Computed values

[SevenNet-0+D3(BJ) (machine-learned potential)] XeBr2 in I4/mmm, no. 139 (remark: doubtful: it relaxed to a cell whose proportions differ from the given one's by over 8%): cell volume per atom = 40.2 Å^3/atom